Q: What does HISS give for the neutral thallium self-interstitial in trigonal YTlGeBr<sub>6</sub> [#149] (cell size N<sub>atoms</sub> = 27)?
A: The calculated largest E<sub>g</sub> near the Fermi energy is 3.370 eV, the cell spin magnetic moment is 1 Bohr magnetons and the maximum atom-resolved spin moment is 0.248 Bohr magnetons.

Q: What does TM give for trigonal Sr<sub>3</sub>Fe<sub>2</sub>PbO<sub>9</sub> [#164]?
A: The net magnetic moment μ is 0.52 Bohr magnetons per atom.

Q: What does PET-OMAD-S (machine-learned potential) give for a neutral missing yttrium atom in orthorhombic YGeBi [#63] (30-atom cell, μ<sub>i</sub> = μ<sub>i</sub>(pure element))?
A: The defect formation enthalpy ΔH<sub>f</sub> is 3.38 eV.

Q: What does DFT-r2SCAN give for monoclinic AuCoS<sub>2</sub> (010) [#13] (film thickness 9.9 Å)?
A: The calculated E<sub>gap</sub> is 0.00 eV.

Q: What does DFT-PBEsol give for a neutral interstitial hydrogen atom in rhombohedral Rh<sub>3</sub>Al<sub>4</sub> [#166] (28-atom simulation cell, Rh-rich chemical potentials)?
A: The defect formation enthalpy ΔH<sub>f</sub> is -0.05 eV.

Task: estimate the DFT-PBEsol result for monoclinic Cd<sub>2</sub>Si<sub>2</sub>AsP<sub>3</sub> [#5].
Answer: bulk elastic modulus 79 GPa

Task: estimate the RS-DDH result for antimony replacing tellurium in tetragonal SrAgTeF [#129] (substituted fraction x = 1/8).
Answer: calculated occupied-unoccupied gap 0.000 eV and maximum atom-resolved spin moment 0.274 Bohr magnetons

Task: estimate the MACE-MPA-0 (machine-learned potential) result for tetragonal Ti<sub>8</sub>AgAuGa<sub>6</sub> [#139].
Answer: Hill-averaged shear modulus G<sub>H</sub> 62.83 GPa, Young's modulus E in the Hill approximation 162.1 GPa, maximum zone-centre phonon frequency ω<sub>max</sub> of the modelled cell 267.2 cm-1, energy relative to the composition-weighted average of Ti<sub>4</sub>AuGa<sub>3</sub> and Ti<sub>4</sub>AgGa<sub>3</sub> in their P4/mmm forms -4.365 meV atom⁻¹, Poisson's ratio (Hill) 0.289 and polycrystalline longitudinal sound velocity 5.450 km s⁻¹

Task: estimate the HISS result for tetragonal Zn<sub>7</sub>Al (100) [#139] (film thickness 7.7 Å).
Answer: work function 4.43 eV

Task: estimate the DFT-HSE06 result for phosphorus replacing oxygen (3-fold site) in orthorhombic CoSO<sub>4</sub> [#62] (substituted fraction x = 1/32) (remark: not the ground state; doubtful: it includes the strain energy of another functional's geometry).
Answer: energy of substitution 6.28 eV

Task: estimate the SOGGA result for orthorhombic Hf<sub>3</sub>P [#63].
Answer: density of states N(E) averaged over approximately E<sub>F</sub> ± 0.2 eV 0.628 states/eV per atom

Task: estimate the DFT-r2SCAN result for tetragonal LaRu<sub>2</sub>Ge<sub>2</sub> (100) [#139] (film thickness 4.3 Å).
Answer: work function 4.17 eV

Q: What does SCAN give for rhombohedral RbBrF<sub>6</sub> (11-20) [#166] (film thickness 11.7 Å) (remark: doubtful: it includes the strain energy of another functional's geometry)?
A: The E<sub>surf</sub> is 0.12 J/m².

Task: estimate the DFT-PBEsol result for the (11-20) surface of TaW4Mo [P-3m1] (11.2 Å film).
Answer: work function 4.79 eV

Q: What does DFT-r2SCAN give for thallium replacing indium in cubic Y<sub>6</sub>In<sub>2</sub>N [#225] (substituted fraction x = 1/8) (remark: doubtful)?
A: The density of states N(E) averaged over approximately E<sub>F</sub> ± 0.4 eV is 0.744 states/eV per atom.

Q: What does DFT-r2SCAN give for Ca2AgN [Cmcm]?
A: The lattice parameter a is 3.566 Å, the unit-cell parameter b is 18.41 Å and the length of lattice vector c is 4.914 Å.